Simulation summary

crystal, space group, system, method, remark, result
(0 1 0)-oriented Sc3P2 surface, Pnma, 5.6 Å thick, GGA-PBEsol, -, surface energy 1.80 J m⁻²
Fe7Ni2, P-3m1, -, PET-OMat-S (machine-learned potential), -, cell volume per atom 11.5 Å³/atom
PbCd3Se4, Pm, "As substituting for Se (site 1 of 4), 25% As", GGA-PBEsol, -, calculated highest occupied to lowest unoccupied eigenvalue gap 0.000 eV
(11-20)-oriented CaZnAsH surface, R-3m, 4.1 Å thick, r²SCAN, -, surface energy 0.65 J m⁻²
Sr2Rh4Ga3Sn, P-4m2, "neutral Sn-on-Rh antisite defect (SnRh) (site 1 of 3), 30-atom simulation cell, with respect to the elemental phases", r²SCAN, -, energy of formation 1.56 eV
Al4N2PAs, P3m1, "Si-for-As substitution (SiAs), 1/4 substitution", r²SCAN, -, average DOS within approximately ±0.4 eV of the Fermi level 0.069 states/eV per atom
RbSmC2O6, C2/c, "(001) surface, 10.0 Å film", PET-OMat-S (machine-learned potential), -, surface energy 0.29 J m⁻²
Mg3CdZn4S8, P3m1, "neutral Mg vacancy (VMg) (site 2 of 3), supercell size: 64 atoms", r²SCAN, "doubtful: the moment doesn't fit the electron count, so bands are partly filled on this k-mesh", calculated max. energy gap near EF 2.103 eV; calculated highest occupied to lowest unoccupied eigenvalue gap 0.000 eV
Cs4RuO4, -, "(010) film, about 13 Å thick (on the ordered crystal's own axes), with S for the outermost O", GGA-PBEsol, -, avg. NN distance rNN 2.381 Å; z_max − z_min of the atomic positions 13.69 Å; dNN between a substituted site and the rest of the film 2.257 Å
MgSnGeO3, Cm, -, GGA-PBEsol, -, cell volume per atom 15.7 Å³/atom
(1 1 1)-oriented BaBi3 surface, Pm-3m, 11.7 Å thick, r2SCAN+rVV10, doubtful: it includes the strain energy of another functional's geometry, surface energy 0.45 J m⁻²
Th3P4-type Zr3N4, -, "Rh-for-Zr substitution (RhZr), Rh doping level: 16.7%", PBEsol+SOC, "doubtful: the moment doesn't fit the electron count, so bands are partly filled on this k-mesh", net spin magnetization integrated over the cell 0.652 μ_B; max. atomic spin moment ms 0.305 μ_B; maximum magnitude of the site-projected orbital moment 0.019 μ_B
(1 0 0)-oriented YGe3 surface, Cmcm, 6.0 Å thick, HSE, -, average DOS within approximately ±0.2 eV of the Fermi level 0.442 states/eV per atom
(10-10)-oriented KSrBi surface, P63/mmc, 10.2 Å thick, r²SCAN, -, surface energy 0.84 J m⁻²
Sr2Rh4PdSb3, P-4m2, "neutral Sb vacancy (VSb) (4-fold site), supercell size: 30 atoms", optB88-vdW, -, average DOS within approximately ±0.4 eV of the Fermi level 0.684 states/eV per atom
Fe6Co4PdNi, P4mm, -, GGA-PBEsol, -, a 2.724 Å; cell length c 18.39 Å
GaAlSe3, R3c, -, SevenNet-0 (machine-learned potential), -, K0 73 GPa
Cu3ScIn2O6, C2/m, -, r²SCAN, doubtful, hole eff. mass (directional harmonic avg.) 2.910 mₑ
YSc3O6, Pmn21, -, GGA-PBEsol, -, calculated energy gap 2.45 eV
(11-20)-oriented K3LaBr6 surface, R-3, 4.1 Å thick, r²SCAN, -, surface energy 0.25 J m⁻²
Y2Cr3FeCo2C2, Fmmm, -, r²SCAN, not the ground state, magnetic moment per atom 1.03 Bohr magnetons per atom
Co2Ni2Cu3, R-3m, -, GGA-PBEsol, -, formation energy per atom 0.04 eV/atom
(0 0 1)-oriented Au2Cu surface, I4/mmm, 22.9 Å thick, HSE, doubtful: it includes the strain energy of another functional's geometry, surface energy 0.78 J m⁻²
Mg3TaPd4, P4/mmm, -, HSE, -, calculated energy gap 0.00 eV
CuSbS, Pnma, "(010) surface, 5.9 Å film", HISS, -, ionisation energy 5.65 eV
V13Mo3, Amm2, "neutral vanadium vacancy (Vac_V) (site 3 of 7), supercell size: 32 atoms", WC, -, average DOS within approximately ±0.4 eV of the Fermi level 1.316 states/eV per atom
Mo6SbAs, Pm-3, -, RPA@r2SCAN, -, formation energy per atom 0.01 eV/atom
antiperovskite La3InO, Pm-3m, -, GGA-PBEsol, -, average DOS within approximately ±0.4 eV of the Fermi level 0.694 states/eV per atom
MgPd9Cu2, P4/mmm, "Ag substituting for Cu, 1 in 8", r2SCAN+SOC, -, average DOS within approximately ±0.4 eV of the Fermi level 0.850 states/eV per atom
(1 1 0)-oriented Ta3In surface, P4/mmm, 7.2 Å thick, SG4, -, work function φ 4.68 eV
(0 1 0)-oriented TiPt2 surface, Immm, 7.5 Å thick, HSE, -, average DOS within approximately ±0.2 eV of the Fermi level 0.675 states/eV per atom
CaCuAl, Pnma, -, r²SCAN, -, formation energy per atom -0.29 eV/atom